Computed values

According to harmonic transition-state theory on r2SCAN+rVV10//rev-vdW-DF2, cyclo[C(CH<sub>2</sub>CH<sub>3</sub>)(SiH<sub>3</sub>)CHCHCHCH](ad) → C2H5C5H4(ad) + SiH<sub>3</sub>(ad) on CoSi<sub>2</sub>(110) (Co/Si termination) (remark: the same calculation in rev-vdW-DF2 missed its lab check on barriers; a lower path, on which other bonds change too, may exist; it probably has a faster way to split) has a base-10 logarithm of the forward reaction rate constant in s⁻¹ at 200 °C of -9.1, a base-10 logarithm of the forward reaction rate constant in s⁻¹ at 300 °C of -5.1, a base-10 logarithm of the forward reaction rate constant in s⁻¹ at 400 °C of -2.3, a base-10 logarithm of the per-site reverse rate constant in s⁻¹ at 300 °C and unit coverages of -12.0 and a log10 γ at 300 °C, γ = reaction probability per gas-surface collision of -7.0.
At the r2SCAN+rVV10 level, the reaction P-O + CH3OH → P-OCH3 + H-O of one molecule with one P-O bond in phosphosilicate glass with one P to eight Si (modelled as Si32P4O74) (at one 1.58 Å bond picked for a low transition state, with the attacked P bonded to 4 O, and the leaving O to 1 P and 1 Si at an angle of 137° to the bond, at the transition state) (remark: the glass is a bond-switching model; other bonds change too; the highest of 2 saddles; the H passes by way of another atom; a higher saddle may lie on the way) shows a Bader charge on the attacked P atom of 3.74 e, a QTAIM charge of the leaving O atom of -1.52 e, a Bader charge of the oxygen from the molecule of -1.35 e and a Bader charge q(H) of the transferred atom of 0.68 e.
According to r²SCAN, substitutional F on the O site in amorphous Ga-Zn-O (Ga:Zn = 5:1) (O site, d(Ga–O) = 1.80, 1.83 Å and d(Zn–O) = 2.03 Å in the defect-free cell) (remark: a learned potential made the glass; not checked against measurements; one site in one model) has a Fermi level, counted upwards from the conduction band minimum, at which the ion takes two electrons and parts into a neutral O vacancy and a distant ion (charge +1) of 0.00 eV.
According to a mean-field microkinetic model on RPBE//rev-vdW-DF2 (worse than guessing on published processes), thermal ALD of NiAl on Al-terminated NiAl(100) from Ni(CH2CHCH2)Cp, then Al(CH3)3 (doses: 10 Pa for 2 s then 100 Pa for 10 s, with 5 s purges) (remark: this model missed its lab check; growth from the precursor alone may be false; the precursor already loosens a ligand as it lands; the model has no sink for the precursor's carbon, so any that stays limits growth; saturation is unsure, as dense layers rebuild the surface; no growth of NiAl, with solid C favoured; that may be false, as this functional puts deposition too far uphill; the co-reactant alone keeps depositing its own metal) has a net Al atom uptake per ALD cycle at 300 °C of 0.32 atoms/nm² and a net Ni atom uptake per ALD cycle at 300 °C of 0.00 atoms/nm².
According to r²SCAN, interstitial lithium in zinc blende cadmium(II) sulfide in F-43m has a lithium Bader net charge at a total defect charge of +1 of 0.89 e.
At the r²SCAN level, a defect pair of nitrogen substituting for oxygen and yttrium substituting for hafnium in ferroelectric orthorhombic hafnium dioxide (charge +2, at a 3-fold site of O, C1 symmetry, local vibrational mode: the only one) (remark: its lab check passed, but had no case like this) shows a harmonic ¹⁴N → ¹⁵N isotope shift for the defect N atom of -20.7 cm⁻¹.
According to RPBE//r2SCAN+rVV10, the reaction NH2(surface) + 1/2 F2(g) → F(surface) + 1/2 N2(g) + H2(g) on rearranged form of α-cristobalite SiO2(101) with NH2, after replacing 1.2 NH2 per nm² by F (1.63 nm² cell) (remark: not checked against measurements; the surface is metastable, as it has a lower form) has a ΔE<sub>r</sub> averaged over coverage from 0 to this value of -2.86 eV.
At the r2SCAN on r2SCAN+rVV10 geometries level, a C atom (in CH3; bonded to 3 H, and to Ga of the surface) of reacted SiHMe3 (split into C2H7Si (on N) and CH3 (on Ga)) on bare GaN(10-10) (coverage 1.01 per nm²) (remark: other products may be lower) shows a ground-state Bader charge of C of -0.40 e, a net Bader charge of the core-ionized carbon atom, core-hole charge included of -1.23 e and a core-hole-induced increase in the adsorbate's Bader electron count (overestimates CT) of 0.37.
According to r²SCAN, cation-codoped polar orthorhombic Hf<sub>0.5</sub>Zr<sub>0.5</sub>O<sub>2</sub> containing Ge (6.25% of cation sites) and Ce (6.25% of cation sites) (zero stress, one Hf<sub>14</sub>Zr<sub>14</sub>Ge<sub>2</sub>Ce<sub>2</sub>O<sub>64</sub> special quasirandom structure (SQS)) has a mean static relative permittivity at constant strain of 27.1, an ε<sub>a</sub> at fixed strain (static, long axis) of 21.2, a κ along b (static, fixed strain) of 29.8 and a static dielectric constant along the polar c axis at fixed strain of 30.3.
At the HSE06-D3//r2SCAN+rVV10 level, acetylacetone (enol) adsorbed on InP(100)-(2×2), ending in P dimers with one H each (molecularly adsorbed at 0.72 per nm²) (remark: not checked against measurements) shows an adsorbate binding energy E<sub>b</sub> (more negative = stronger binding) of -0.89 eV.
According to r2SCAN+rVV10, an O atom (bonded to Ga and As of the surface) of adsorbed atomic O on clean GaAs(110) (0.74 nm⁻² coverage) (remark: a bond of the surface opens) has an adsorbate–surface O–Ga bond length of 1.80 Å, an adsorbate–surface O–As bond length of 1.80 Å and a height relative to the topmost heavy atom of the surface before adsorption of 0.4 Å.
At the RPBE//r2SCAN+rVV10 level, the ligand transfer F* + BF2Cl → Cl* + BF3, which hands Cl to a top La atom (originally bonded to 9 F) on LaF<sub>3</sub> (0001) surface (periodic surface cell, 1.33 nm² in area) (remark: not checked against measurements) shows an adsorption energy before reaction (negative if bound) of -0.32 eV, a reaction energy at infinite separation of both reactants and products of -0.49 eV, an energy of reaction from the isolated reactants to the adsorbed products, without desorption of -0.38 eV and an E<sub>des</sub>(product) of -0.11 eV.
According to HSE, substitutional F at the O site in amorphous InGaZnO<sub>4</sub> (on an O site originally bonded to Ga (1.92 Å), Zn (2.00 Å), Ga (2.11 Å), In (2.25 Å)) (remark: a learned potential made the glass; not checked against measurements; one site in one model) has a Fermi level, counted upwards from the conduction band minimum, at which the ion takes two electrons and parts into a neutral O vacancy and a distant ion (charge +1) of 0.87 eV.
According to r²SCAN, In in I4/mmm (body-centred tetragonal structure, in shear on (011) along [1-11], other stresses relaxed) (remark: in r2SCAN the structure is unstable, or nearly so, even before it's strained) has an energy increase ΔE relative to the unsheared crystal at 1.4% shear strain of 0.1 meV per atom, an energy increase ΔE relative to the unsheared crystal at 3.5% shear strain of 0.4 meV per atom, an energy increase ΔE relative to the unsheared crystal at 5.2% shear strain of 1.0 meV per atom, an energy increase ΔE relative to the unsheared crystal at 6.1% shear strain of 1.3 meV per atom, an energy increase ΔE relative to the unsheared crystal at 7% shear strain of 1.6 meV per atom and an energy increase ΔE relative to the unsheared crystal at 7.4% shear strain of 1.7 meV per atom.
According to PBE0-D3(BJ)/SMD//B3LYP-D4, the aqueous cleavage of the Ge-Si bond of Ge(SiH3)(OH)2-SiH3 (a cluster model of SiGe) by OH⁻ (2 further explicit waters, etchant at 1 mol/L, associative path) (remark: this method missed its lab check) has a complexation free energy at 25 °C (reactant complex minus separated reactants) of 2.2 kJ/mol, a ΔG at 25 °C from the separated reactants to the first transition state (Ge–O bond formation with hydrogen transfer) of 16.8 kJ/mol, a Gibbs energy change from the separated reactants to the first intermediate (adduct) at 25 °C of 19.9 kJ/mol, a Gibbs free energy of TS2 (Ge–Si bond cleavage) relative to the separated reactants at 25 °C of 59.7 kJ/mol, a G<sub>rel</sub> of intermediate 2 after bond scission and attachment of a new group to the center (25 °C, reference: separated reactants) of 54.6 kJ/mol and a Gibbs free energy of TS3 (H transfer) relative to the separated reactants at 25 °C of 61.4 kJ/mol.
At the r2SCAN+rVV10 level, rock salt Zn0.67Mg0.33O with Se on 2.08% of the anion sites (zero stress, one Zn<sub>32</sub>Mg<sub>16</sub>O<sub>47</sub>Se special quasirandom structure (SQS)) shows a mean net Bader charge of Zn of 1.31 e, a mean net Bader charge of Mg of 1.75 e, a mean net Bader charge of O of -1.47 e and a mean net Bader charge of Se of -0.86 e.